Simulation summary

Q: What does DFT (r2SCAN) give for Cu self-adatom on fcc Cu(311) (ideal, unreconstructed surface) (remark: not checked against measurements)?
A: The ν_0 along [0-11] from the Vineyard formula is 6.3 THz and the absolute value of the imaginary vibrational frequency at the transition state, along [0-11] is 1.1 THz.

Q: What does BEEF-vdW on rev-vdW-DF2 geometries give for an ordered monolayer of the phosphonic acid C6H7O3P (R-PO(OH)2 → RPO3H* + H*, R = phenyl, H* on a surface anion) on adsorbate-free Cu2O(111) (surface density 4.84 molecules per nm², 3 in each cell) (remark: this kind of calculation missed its lab check; such changes were mostly too negative; a non-stoichiometric surface may be more stable; not every molecule is bonded to the surface; protons moved, so the layer isn't quite the equation's product; includes a rearrangement of the surface)?
A: The work function shift ΔΦ on coating (vacuum-level step, excluding band bending) is -1.36 eV.

Q: What does DFT (PBEsol) give for polar Pca2₁ orthorhombic ZrO2 (in-plane lattice fixed to the polar phase's (001) plane at -1% biaxial strain, most stable orientation of this phase) (remark: not checked against measurements)?
A: The total energy difference with respect to the Pca2_1 ferroelectric film is 0.0 meV per formula unit.

Q: What does ωB97M-V//PBE0-D3(BJ) give for the gas-phase reaction AlEt3(CO) → AlEt3 + CO (remark: this method missed its lab check)?
A: The bond dissociation enthalpy at 298 K is 29.1 kJ mol⁻¹, the Gibbs free energy of reaction at 298 K and 1 bar is -12 kJ mol⁻¹, the Gibbs free energy of reaction at 500 K and 1 bar is -41 kJ mol⁻¹ and the Gibbs free energy of reaction at 700 K and 1 bar is -70 kJ mol⁻¹.